DFT results

Crystal & Space group & Theory & Result \\
\hline
C16H24N2NiO14S2 & P-1 & r2SCAN+rVV10 & C 2p PDOS per atom integrated over occupied states 2.7; occupied C 2p band centre relative to the VBM -5.44 eV; O 2p PDOS per atom integrated over occupied states 4.8; occupied O 2p band centre relative to the VBM -4.38 eV; S 3p PDOS per atom integrated over occupied states 3.8; occupied S 3p band centre relative to the VBM -3.00 eV \\
LiSr₂CoN₂ & P4₂/mnm & r²SCAN & valence-band effective DOS at 300 K 5.2e+20 cm^-3; splitting between the top valence band and the next same-spin band 0.00 eV; energy offset to the valence-band maximum of the other spin channel 0.15 eV \\
Pd₆Al₂P & P6̄2m & r²SCAN & CIELAB lightness L* 82; CIELAB a* -7; colour coordinate b* 6; chroma (C*ab) 9 \\
Fr₃Am(PO₄)₂ & P3̄m1 & r2SCAN shifted to the HSE06 gap & n(E ⊥ c) at 589 nm 1.70; refractive index along the c axis at 589 nm 1.68 \\